rev-vdW-DF2//r2SCAN+rVV10 predicts that the reaction O-SiH3* + H2O2 → O-SiH2(OH)* + H2O (oxidant's insertion; following O-H* + SiH3(NiPr2) → O-SiH3* + HNiPr2; the grafted Si is bonded to one O of the surface) on silanol-terminated SiO$_{2}$(101) in the α-cristobalite structure, α$_{OH}$ = 4.9 OH/nm² (single silanols only) (lateral cell area of 1.63 nm²) (remark: not checked against measurements) has a forward barrier from an intermediate state of 1.43 eV, an apparent activation energy (TS relative to the separated reactants) of -0.10 eV and a backward barrier from an intermediate of 5.15 eV.

optB88-vdW//rev-vdW-DF2 gives the reaction Al(Me-amd)(CH3)2* → Al(CH3)2* + Me-amd* on Ni(111) (Me-amd: N,N'-dimethylacetamidinate) (remark: this method puts whole depositions too far uphill) a surface reaction energy ΔE, each adsorbate in its own cell of 0.32 eV.

ωB97X-D3(BJ) gives gaseous HOF (name: hypofluorous acid) a d(O–H) of 0.971 angstrom, a d(O–F) of 1.411 angstrom and an angle F-O-H of 99 deg.

HISS predicts that a S dopant on a Si site in 4H-SiC (k configuration on the Si sublattice, M(q = +2) = 0 μ_B, M(q = +1) = 1 μ_B) (remark: the same atoms are lower as another defect) has a ΔQ in the one-dimensional configuration coordinate diagram (+2/+1) of 2.17 amu^½ Å and a maximum atomic displacement between charge states +2 and +1 of 0.42 angstrom.